DFT results

Compound	System	Method	Remark	Result
interstitial H atom in the vicinity of the a-Al2O3/a-SiO2 interface	0.3 Å into the amorphous SiO2 from interface 2, bonded to 1 O at charge +1, bonded to 1 Al at charge -1, Fermi level at the VBM of amorphous Al2O3, against H2 molecules	HSE	one site in one model; not checked against measurements	formation energy (charge +1) -3.30 eV; formation energy (charge -1) 4.54 eV
amorphous InGaZnO4	O atom (bonded to 2 In, 1 Ga and 1 Zn; 3.73 Å from the defect) at interstitial H (charge -1; as H on metal; nearest metals Zn at 1.6 Å, Zn at 1.8 Å, In at 2.7 Å, In at 2.7 Å and Zn at 3.2 Å)	LAK on r2SCAN geometries	such values missed their lab check; a learned potential made the glass; usually not the lowest form at this charge; includes a lasting rearrangement of the glass	quadrupole coupling C_Q of ¹⁷O 2.74 MHz
production of NH2⁻ plus ZrCl2 by dissociative attachment of a free electron to vapor-phase ZrCl2(NH2)	-	ωB97M-V//ωB97X-D3(BJ)	not checked against measurements	thermochemical threshold energy at 0 K 3.89 eV
gas-phase reaction BMe(NH2)2 → B(NH2)2 + Me	-	a collision-limit estimate on ωB97M-V//PBE0-D3(BJ)	not checked against measurements	log10 of an upper bound on the high-pressure rate constant in s⁻¹ (200 °C) -30.7; log10 of an upper bound on the high-pressure rate constant in s⁻¹ (300 °C) -22.1; log10 of an upper bound on the high-pressure rate constant in s⁻¹ (400 °C) -16.1
gas-phase reaction ZrCl2(OH)2 → ZrCl2(OH) + OH	-	a collision-limit estimate on CCSD(T)//PBE0-D3(BJ)	not checked against measurements	log10 of an upper bound on the high-pressure rate constant in s⁻¹ (200 °C) -40.2; log10 of an upper bound on the high-pressure rate constant in s⁻¹ (300 °C) -30.2; log10 of an upper bound on the high-pressure rate constant in s⁻¹ (400 °C) -23.2
bare NiAl(110)	surface Ni atom (bonded to 6 Al and 4 Ni, and to 2 O of the adsorbate; 0.2 Å below the adsorbate-free surface's top heavy atom) beside reacted O3 (split into 3 × O (on Al and Ni)), coverage 1.08 per nm²	PBEsol ΔSCF on r2SCAN+rVV10 geometries	its lab check passed, but had no case like this; other products may be lower	core-level Ni 2p3/2 binding energy (from the Fermi level, calibrated to one measured line) 852.32 eV; core-level Ni 2p3/2 binding-energy shift (relative to the substrate's own line) -0.56 eV
conversion of adsorbed Al(C2H5)3I and adsorbed ScI2 into adsorbed Al(C2H5)2I and adsorbed Sc(C2H5)I2 on Al/Sc-terminated Al3Sc(111)	-	optB88-vdW//rev-vdW-DF2	this method puts whole depositions too far uphill; an adsorbate has partly split	reaction energy (each species adsorbed separately) -0.81 eV
aqueous cleavage of the In-O bond of In(OH)2(H2O)-OZn(OH)(H2O)2 (a cluster model of an oxide of In, Ga, Zn or Sn, such as IGZO or ITO) by OH⁻	3 further explicit waters, etchant at 1 mol/L, hydrolysis	ωB97M-V/C-PCM//B3LYP-D4	this method missed its lab check; includes the metal's uptake of water; the metal may hold too few waters; forms with a further bridge, which can be much lower, were left out	Gibbs energy of the reactant complex relative to the separated reactants (25 °C) -64.1 kJ/mol; Gibbs energy of the transition state relative to the separated reactants (In-O breaks, 25 °C) -19.9 kJ/mol; Gibbs energy of the product complex relative to the separated reactants (25 °C) -36.3 kJ/mol
c-BP	Ru_B, with the pure elements as reservoirs	HSE	a hybrid suits this metal reservoir poorly; not checked against measurements	formation energy with Fermi level in mid gap 2.70 eV; most stable charge with Fermi level in mid gap 1 e; formation energy with Fermi level at valence band top (charge +1) 1.72 eV; formation energy with Fermi level at valence band top (charge 0) 2.88 eV; formation energy with Fermi level at valence band top (charge -1) 4.52 eV
Yb-doped layered hexagonal GaN (8.33% of cation sites, layers held flat)	stress-free, one quasi-random Ga44Yb4N48 cell	r²SCAN	not checked against measurements	energy relative to the wurtzite phase 422.3 meV per formula unit
rutile TiO2	H_i-H_i, charge 0, spin 1, about C1 symmetry, nucleus: O with 3 Ti at 1.87 to 2.02 Å, 2.02 Å from the atom with the most spin, mean of 2 alike	PBEsol on HSE06 geometries	-	isotropic ¹⁷O hyperfine coupling a 1.95 MHz; axial ¹⁷O hyperfine coupling b (A∥ = a + 2b) -0.97 MHz; net spin on the atom (in its Voronoi cell) 0.011 electrons
gaseous BMe(OMe)	name: methoxo(methyl)boron	CCSD(T)//ωB97X-D3(BJ)	not checked against measurements	vertical ionization energy 7.35 eV; adiabatic ionization energy 5.73 eV; adiabatic electron affinity 0.24 eV; anion vertical detachment energy 0.46 eV
titanium at a Σ5 coincidence-site-lattice symmetric tilt boundary in fcc Rh, (210) plane and [001] tilt axis	substituting for Rh, 6.19 solute atoms per nm²	r2SCAN + Landauer transport	this method missed its lab check on pure metals' clean boundaries; may not be converged	specific resistance added to the clean boundary's 0.509 fΩ m²; specific resistance 0.818 fΩ m²; mean electron reflection probability 65.8 %; Landauer conductance per area 0.8052 ×10¹⁵ S/m²
gas-phase reaction RuCl → Ru + Cl	-	PBE0-D3(BJ)	spin-orbit coupling is treated only roughly	Ru-Cl distance to the leaving ligand in the reactant 2.254 Å; total Wiberg-Mayer bond order to the leaving ligand 0.85; relaxed force constant of the bond that breaks 197 N/m; Bader charge on the leaving ligand in the reactant -0.56 e; electronic dissociation energy to unrelaxed fragments 348 kJ/mol
amorphous indium-gallium oxide (2:1 In:Ga)	H atom (of a hydroxyl; nearest O at 1.012 and 1.49 Å; its O has Ga at 1.94 Å (which has 5 O), In at 2.33 Å (6 O), In at 2.62 Å (4 O)) at interstitial H (charge -1; as a hydroxyl; nearest metals Ga at 2.4 Å, In at 2.5 Å, Ga at 2.6 Å, In at 2.6 Å and In at 2.7 Å)	HSE06 on r2SCAN geometries	such values missed their lab check, which had only other elements; a learned potential made the glass; metals trap two of the electrons, and in HSE06 such forms are almost never as stable as charge +1	quadrupole coupling C_Q of ²H 0.157 MHz; field-gradient asymmetry η 0.13
thermally activated ALD of ruthenium on Ru(10-15) using Ru(η6-C6H5Et)(η4-1,3-C6H8)/CH3OH cycles	doses: 10 Pa for 2 s then 100 Pa for 10 s, with 5 s purges, PhEt: ethylbenzene, chd: 1,3-cyclohexadiene	a mean-field microkinetic model on r2SCAN+rVV10//rev-vdW-DF2 (worse than guessing on published processes)	this model missed its lab check; every site acts as a step edge in the model; the precursor already loosens a ligand as it lands; the model has no sink for the precursor's carbon, so any that stays limits growth; unlimited, CVD-like growth from an endless supply of gas, with solid C favoured	net Ru growth per cycle (100 °C) 0.65 atoms/nm²